compound  space group  system  theory  remark  result
non-crystalline GeSe  -  reaction Ge-Se + H2O → Ge-OH + H-Se of one molecule with one Ge-Se bond, at one 2.47 Å bond picked as typical, with the attacked Ge bonded to 2 Se and 2 Ge, and the leaving Se to 3 Ge at angles of 111° and 116° to the bond, before the molecule comes  r²SCAN+rVV10  a learned potential made the glass  q_Bader(attacked Ge) 0.47 e; AIM charge on the departing selenium atom -0.64 e
interstitially incorporated Ge in amorphous AlN  -  ground-state site in each structural model, averaged over models  DFT-r2SCAN  not checked against measurements; a learned potential made the glass  (0/2+) level relative to the valence band maximum 1.32 eV
ordered Hf0.5Zr0.5O2  Pc  complex of carbon on the oxygen site and silicon on the hafnium site, orthorhombic (polar), (001) planes occupied alternately by Hf and Zr, defect charge -2, O site with CN = 4, C1 local symmetry  HSE06 at r²SCAN's lattice  the structure may be metastable in r2SCAN  mean Si–O distance (defect Si to 3 O neighbours) 1.689 Å; d(C–Si) at the defect 1.815 Å
InGaZnO4 (IGZO)  -  recoil event initiated on the oxygen sublattice, layered, Ga/Zn-ordered, axes b < a < c, PKA bonded to 1 Ga and 3 In, 182-atom supercell, 0 K, recoil ~3° off [010], 43° from the closest bond direction, impact parameter 0.2 Å to the O atom 3.3 Å ahead, single trajectory, recoil energy 15.7 eV  HSE06 on r²SCAN geometries  not checked against measurements; may be off, as a trajectory didn't conserve energy well; may depend on the k-points and the cell's size  trajectory maximum of E_pot − E_pot(perfect crystal) 12.54 eV
4H-SiC (P63mc) with Bi on 1.56% of the C sites (7.6×10²⁰ cm⁻³)  -  periodic array of neutral dopants, site beside 4 Si (hexagonal), at the undoped r2SCAN lattice, site symmetry 3m, no spin-orbit coupling  HSE06 on r²SCAN geometries  not checked against measurements; another form is close in energy, and other methods may prefer it  EF − E_CBM of the pure host at equal electron concentration with a homogeneous compensating background charge 0.291 eV
β-Si3N4(0001) with 6.0 NH2 and 6.0 NH per nm²  -  gain peak (mostly the N-H stretch of hydrogen-bonded NH2 bonded to Hf and Si; the higher in wavenumber of 2 such) in the infrared difference spectrum (after less before, reacting groups only, field normal to the surface, 20 cm-1 line width) of the step N-HfCl3* + NH3 → N-HfCl2(NH2)* + HCl (earlier: HfCl4 binds at N-H and loses Cl as HCl), 1.5 nm² cell  r²SCAN+rVV10  such values missed their lab check in r2SCAN+rVV10; the product may have lower forms  wave number (harmonic) 3364 cm⁻¹
Al2O3/4H-SiC(0001)  -  Al atom (bonded to 3 O at 1.81 to 1.91 Å and 1 Al at 2.48 Å; 1.9 Å from the defect's centre; 5.0 Å into the amorphous Al2O3 from the interface at the C face (000-1) of 4H-SiC) at an O vacancy (charge 0; 5.3 Å into the amorphous Al2O3 from the interface at the C face (000-1) of 4H-SiC) in a stack  DFT-HSE06  one small model of the interface  q_IAO(Al) in the ground state 0.93 e
interstitial O atom near the interface of HfO2 with GaN(0001)  -  0.5 Å into the GaN from interface 1, the Ga face, (0001), of GaN against HfO2, bonded to 4 Ga at charge +1, bonded to 1 Ga + 1 Hf + 1 N at charge 0, Fermi level at the VBM of GaN, against O2 molecules  HISS  one site in one model; includes a wider rearrangement of the stack; the defect moves or rebonds away from this site; its depth differs with its charge; not checked against measurements  E_form(q = +1) -1.29 eV
alpha-cristobalite SiO2 (101) surface carrying 4.9 × 10¹⁴ single silanols/cm²  -  band of the bend of OH bonded to Hf and Si (one mode per cell) at the reacting site before the step O-HfCl3* + iPrOH → O-HfCl2(OiPr)* + HCl (earlier: HfCl4 binds at O-H and loses Cl as HCl), lateral cell size 1.6 nm²  rev-vdW-DF2  such values missed their lab check in r2SCAN+rVV10  wave number (harmonic) 1118 cm⁻¹
reaction Al(iPr-amd)(C2H5)2* → Al(C2H5)2* + iPr-amd* on Al/Cu-terminated θ-CuAl2(101)  -  iPr-amd: N,N'-diisopropylacetamidinate  RPBE//rev-vdW-DF2  this method puts whole depositions too far uphill  reaction energy relative to isolated adsorbed species, without coadsorbate interactions -0.30 eV
gas-phase formation of ReClF5 and AlCl2F from ReF6 and AlCl3 via ligand exchange  -  -  ωB97M-V//ωB97X-D3(BJ)  not checked against measurements; strong spin-orbit coupling is left out  enthalpy of TS 1 of 2 at 298 K relative to the separated reactants, doublet surface -7.9 kJ/mol
antiferrodistortive STO  -  ruthenium on the titanium site, spin magnetic moments of 2 and 1 μB in charge states 0 and -1, respectively  r²SCAN + one-dimensional multiphonon theory with HSE06 coupling  depends on the cell's size; may include a distortion of the host itself; such values missed their lab check badly, and real capture can be far faster  electron trapping cross-section at 300 K, direct multiphonon mechanism, trap charge 0 before capture 8.9e-15 cm²
SiHI2 adsorbed on Si-terminated CoSi2(111) precovered with 5.4 Co per nm²  -  1.12 nm² cell  r²SCAN+rVV10//rev-vdW-DF2  the same calculation in rev-vdW-DF2 missed its lab check on clean surfaces; may include the slab's own magnetism  formation energy referenced to gas-phase HI, SiH4 and H2 -4.67 eV
missing O atom with 2 F atoms added, near the boundary of amorphous La2O3 on amorphous SiO2  -  0.5 Å into the a-La2O3 from interface 1  HISS  one site in one model; a metastable level in HSE06; the glass itself may hold the carrier; the same calculation in HSE06 missed its lab check  (0/-1) charge transition level above the a-La2O3 VBM 5.31 eV
monoclinic hafnia  P21/c  complex of indium on the hafnium site and silicon on the hafnium site, charge 0, spin 1/2, about C1 symmetry, nucleus: O with 1 Si at 1.83 Å and 2 Hf at 2.11 Å, 2.48 Å from the atom with the most spin  DFT-HSE06  a lower, rearranged state exists  isotropic ¹⁷O HFCC -2.74 MHz; anisotropic ¹⁷O hyperfine coupling constant b (A∥ = a + 2b) -3.16 MHz; oxygen-17 quadrupole coupling constant (QCC) -2.88 MHz; asymmetry parameter η 0.81; site spin magnetisation (Voronoi-cell integration) 0.016 electrons; p-orbital spin population in the atom's PAW sphere 0.014 electrons
GaN (gallium nitride)  -  complex of beryllium on the gallium site and manganese on the gallium site, charge +1, spin 1, about Cs symmetry, nucleus: Ga with 4 N at 1.93 to 2.03 Å, 3.22 Å from the atom with the most spin, mean of 2 alike  r²SCAN on HSE06 geometries  the isotropic part lacks core polarization; in a test radical the isotropic part was over 25% off the all-electron value  gallium-69 contact hyperfine constant 23.3 MHz; anisotropic part (A∥ − a_iso)/2 of the ⁶⁹Ga hyperfine interaction 1.59 MHz
bixbyite indium(III) oxide  -  complex of a missing indium atom and a fluorine interstitial defect, In sublattice position coordinated by 6 O atoms, mean separation 2.19 Å, total spin magnetization 2 μB (charge state 0), 1 μB (charge state -1)  DD-r²SCAN + one-dimensional multiphonon theory with HSE06 coupling  the same atoms are lower as another defect; one charge is never the lowest (negative U); the host also self-traps holes; from an extrapolated curve; other routes probably dominate; such values missed their lab check badly, and real capture can be far faster  σp (direct multiphonon, 300 K, q = -1) 2.9e-17 cm²
surface reaction SiH2Cl2(ads) → SiH2Cl(ads) + Cl(ads) on Co/Si-terminated CoSi(100) initially covered with CH2CHCH2 at 3.4 per nm²  -  simulation cell of 1.17 nm² in the surface plane  harmonic transition-state theory on r²SCAN+rVV10//rev-vdW-DF2  the same calculation in rev-vdW-DF2 missed its lab check on clean surfaces' barriers; the layer rearranges into a higher form than its reference, and a lower one may exist; an adsorbed state may be short-lived; it may split as it lands; the saddle has no imaginary mode on a rigid slab; the slab's lower magnetic state isn't used  base-10 logarithm of the forward reaction rate constant in s⁻¹ at 200 °C 7.2; base-10 logarithm of the forward reaction rate constant in s⁻¹ at 300 °C 8.2; base-10 logarithm of the forward reaction rate constant in s⁻¹ at 400 °C 8.8
commensurately grown Si0.5Ge0.5 on the (001) surface of silicon  -  Ge atom (bonded to 3 Si at 2.37 to 2.41 Å and 1 Ge at 2.44 Å; 3.8 Å from the defect's centre; 4.9 Å into the Si0.5Ge0.5 from the interface) at a Ge vacancy (charge -1; spin moment 1 μB; 2.1 Å into the Si0.5Ge0.5 from the interface) in a stack  PBEsol ΔSCF on HSE06 geometries  atoms' shifts narrowly missed their lab check; one small model of the interface  Ge 2p ΔBE, initial-state part (with defect minus without, same atom) -0.23 eV; Ge 2p ΔBE, final-state part (with defect minus without, same atom) -0.05 eV
Al substituting for Zr paired with an O vacancy at the 180° domain wall on (010) in polar orthorhombic (Pca2₁) ZrO2  -  tetragonal mode unflipped at the wall, zero polar-layer shift, total defect charge +1, sites (0, 0, 0) and (0.25, -0.25, -0.25) of the nonpolar prototype cell, 3-fold O site, areal pair density 1/(54 Å²)  LDA on r²SCAN+rVV10 geometries  not checked against measurements; the wall slides freely from some places; uncorrected for its images' field, which can attract the wall  trapping energy of the defect at the domain wall, positive if attractive 0.158 eV
Au (gold)  Fm-3m  freestanding 5-nm-thick (111)-oriented thin film, number of atomic layers N = 21  RPBE on rescaled r²SCAN geometries  -  Fermi-level DOS per atom 0.298 states/(eV atom)
reaction H2O* → OH* + H* on Ru(0001) precovered with 1.3 DMBD per nm²  -  1.59 nm² cell, dmbd: 2,3-dimethylbutadiene  harmonic transition-state theory on r²SCAN+rVV10//rev-vdW-DF2  the same calculation in rev-vdW-DF2 missed its lab check on clean surfaces' barriers; any barrier to entering the layer is left out  log10 of the reactive uptake coefficient at 300 °C, excluding site blocking by the layer -1.9
(-111) surface of monoclinic ZrO2, originally clean, then F-substituted (O replaced by 2 F, 6.8 per nm²)  -  recoil ejection of ZrF from the surface, collective outward surface-normal recoil of 14.21 eV on ZrF with its co-shared ligands, 4 Zr-O, 3 Zr-F and 1 F-Zr substrate bonds, Zr 2.95 Å below the highest atom, 1.33 nm² cell, 0 K, one trajectory, ejecta = kicked atoms and ligands that came along, less those that separated  r²SCAN molecular dynamics  may be off, as the trajectory didn't conserve energy well  E_kin,n of the outgoing fragment at 107.62 fs 2.70 eV; E_kin,n of the outgoing fragment at 136.34 fs 1.25 eV; E_kin,n of the outgoing fragment at 175.34 fs 0.74 eV; E_kin,n of the outgoing fragment at 217.34 fs 1.18 eV; E_kin,n of the outgoing fragment at 253.34 fs 1.09 eV
indium gallium oxide (amorphous, 1 In per 1 Ga)  -  O atom (bonded to 2 In and 2 Ga at 1.86 to 2.44 Å), non-defective cell, melt-quench realization 7  DFT-r2SCAN  such values missed their lab check; a learned potential made the glass  oxygen-17 quadrupolar coupling C_Q -2.86 MHz; electric field gradient asymmetry parameter 0.30